Simulation summary

r2SCAN+rVV10 with HSE06 band edges run on AlSb [F-43m], O incorporated on the Sb sublattice (remark: a charge may not be stable; unreliable, as a larger cell changes the relaxation energy greatly; this method missed its lab check on levels) finished: reorganization energy for electron capture by the q = 0 defect = 0.44 eV, average phonon energy ⟨ħω⟩ for electron trapping at a defect of charge 0 = 19 meV
DFT-r2SCAN run on AlN [P6₃mc], Be interstitial at the a+c mixed threading dislocation core, b = 1/3⟨11-23⟩, line direction [0001], slip plane (1-100), lowest-energy core found, one defect every 10.0 Å along the line (remark: this method missed its lab check in Si; the core shifts or is rebuilt, so it depends on the defects' spacing; may not be converged with the cell's size) finished: defect–dislocation binding energy at EF = EV + 0.9 eV, positive for attraction = 3.54 eV, defect–dislocation binding energy at EF = EV + 3.58 eV, positive for attraction = 6.61 eV
HSE06 on r2SCAN geometries run on a-InGaO (In:Ga = 1:2), O atom (bonded to 1 In and 2 Ga; 3.25 Å from the defect) at an O vacancy holding one H (charge +1; as H on metal; the missing O was bonded to 3 In and 1 Ga; nearest metals Ga at 1.9 Å, In at 2.1 Å, In at 2.3 Å, In at 2.7 Å and In at 3.6 Å) (remark: such values missed their lab check; a learned potential made the glass) finished: ¹⁷O C_Q = 4.65 MHz
DFT-HSE06 run on zinc-blende AlAs [F-43m], vanadium (V, which isn't a vacancy) on Al's site, net spin 2 μB at charge 0 and 3 μB at charge -1 (remark: such values missed their lab check) finished: PL FWHM (0 K, electron capture, initial charge 0) = 0.15 eV, photoluminescence linewidth at 0 K for recombination of a valence-band hole with the defect in charge state -1 = 0.16 eV
LAK on r2SCAN geometries run on a-GaZnO (Ga:Zn = 5:1), H atom (neighbours Ga at 1.55 Å (which has 3 O), Zn at 2.02 Å (4 O); nearest O at 2.69 and 2.70 Å) at interstitial H (charge -1; as H on metal; nearest metals Ga at 1.5 Å, Zn at 2.0 Å, Ga at 3.0 Å, Ga at 3.3 Å and Ga at 3.3 Å) (remark: such values missed their lab check, which had only other elements; a learned potential made the glass; usually not the lowest form at this charge; includes a lasting rearrangement of the glass) finished: nuclear quadrupole coupling constant C_Q of ²H = 0.081 MHz, ηQ = 0.16
r2SCAN+rVV10 run on amorphous InGaZnO₄ surface carrying 6.9 × 10¹⁴ OH/cm², band of the Mo-O stretch of O bonded to Mo (one mode per cell) at the reacting site after the step O-MoO2Cl* + H2O → O-MoO2(OH)* + HCl (earlier: MoO2Cl2 binds at O-H and loses Cl as HCl), cell area 1.2 nm² (remark: one small patch, and a learned potential made the glass; the product may have lower forms) finished: average length of the stretching bonds = 1.705 Å, axial component of the bond's Cartesian interatomic force constant = 46.2 eV/Å²
DFT-r2SCAN run on Re [P6₃/mmc], isolated [10-10] nanowire with a diameter of 1.05 nm, made, 28 atoms in one repeat length finished: bond deficit of the ideal cut normalised to the bulk bond count (r_cut = 3.29 Å) = 25 %, proportion of under-coordinated atoms in the unrelaxed, as-cut geometry = 71 %
DD-PBE0 on HSE06 geometries run on monoclinic Ga₂O₃, In–S complex (In_Ga–S_O), charge +1, spin 1/2, on the O site with 3 Ga at a mean 1.91 Å and the Ga site with 6 O at a mean 2.00 Å, about C1 symmetry, nucleus: In with 5 O at 2.06 to 2.18 Å and 1 S at 2.53 Å, part of the defect, 2.53 Å from the atom with the most spin (remark: this charge is never the stable one; the isotropic part lacks core polarization) finished: ¹¹⁵In isotropic hyperfine constant = 66.2 MHz, ¹¹⁵In anisotropic HF coupling A_aniso (A∥ = A_iso + 2A_aniso) = 23.2 MHz
r2SCAN+rVV10 run on WCl₅ adsorbate on a bare m-HfO₂(001) slab, molecular adsorption, coverage 0.95 nm⁻² (remark: the surface is metastable, as it has a lower form; at best metastable, as a reacted form is lower in r2SCAN+rVV10) finished: net QTAIM charge of the adsorbate = -0.37 e, shift in the local vacuum level above the surface upon adsorption = 0.13 eV, absolute net spin population of the adsorbate from Hirshfeld analysis = 1.00 μB
PBEsol ΔSCF on r2SCAN+rVV10 geometries run on bare Pt(111), Ti atom (in Cl2Ti; bonded to 2 Cl, and to 4 Pt of the surface) of the adsorbed product of the step TiCl3* → TiCl2* + Cl* (earlier: TiCl4 dissociates at its bond to Cl), coverage 0.94 per nm² (remark: its lab check passed, but had no case like this; the program warned about the relaxation's electronic state; its calibration, in a metal, may not carry over; the product may have lower forms; less sure for a transition metal in a compound) finished: Ti 2p3/2 binding energy (referenced to the Fermi level, calibrated to one measured line) = 455.05 eV
ωB97X-D3(BJ) run on gaseous Ru(NH2NH)Cl(CO)3 finished: permanent electric dipole moment (μ) = 3.69 D
r2SCAN+rVV10 run on m-phase ZrO₂ (P21/c) containing silicon at 3.12% and tin at 3.12% of all cations, stress-free, Zr₃₀SiSnO₆₄ SQS supercell, one configuration finished: effective number of nearest neighbors of Si = 4.0, mean Si bond length = 1.669 Å, effective number of nearest neighbors of Zr = 6.6, mean Zr bond length = 2.136 Å, effective number of nearest neighbors of Sn = 6.0, mean Sn bond length = 2.086 Å
r2SCAN+rVV10 run on perovskite SrHfO₃ with 2 Er substituting for Hf and 1 O vacancy per 8 formula units, lowest-energy configuration found, zero stress, space group Pm, pseudocubic axes with a ≤ b ≤ c (remark: not checked against measurements) finished: a-axis length = 4.082 Å, b-axis length = 4.113 Å, c = 4.122 Å, volume per formula unit = 69.21 Å^3, mean interoctahedral B–X–B bond angle = 155.7 degrees, maximum deviation of the cell angles from 90° = 0.5 degrees
PBEsol on r2SCAN geometries run on IrO₂ [P4₂/mnm], Ta dissolved, chemical potentials bounded by the elemental phases or spontaneous vacancy formation, competing compounds not considered (remark: not checked against measurements; this route is in doubt) finished: equilibrium activation energy for diffusion by the interstitial mechanism, relative to its most stable site (Ir-rich limit) = 7.01 eV, equilibrium activation energy for diffusion by the interstitial mechanism, relative to its most stable site (O-rich limit) = 9.67 eV
optB88-vdW//rev-vdW-DF2 run on Ru(CH2CHCHCH2)(PhEt) adsorbed on Ru(10-15) precovered with 1.2 PhEt per nm², 1.69 nm² cell, PhEt: ethylbenzene (remark: the same calculation in rev-vdW-DF2 missed its lab check on clean surfaces; an adsorbate's ring lies on the surface, and has nearly left its metal) finished: Ead (negative = bound) = -4.86 eV, weakening of adsorption relative to the clean surface (positive if weaker) = -0.42 eV
DFT-HSE06 run on h-BN, Be–C complex (Be_B–C_N), at the measured lattice, charge +1, spin 1/2, about Cs symmetry, nucleus: B with 2 N at 1.43 to 1.44 Å and 1 C at 1.53 Å, 2.94 Å from the atom with the most spin, mean of 2 alike finished: ¹¹B nuclear quadrupole coupling eQV_zz/h = 4.01 MHz, quadrupolar asymmetry parameter ηQ = 0.10, atomic spin population (Voronoi partitioning) = -0.001 electrons, s contribution to the site's PAW-sphere spin magnetisation = 0.002 electrons, local p-channel spin population (PAW-sphere projection) = 0.008 electrons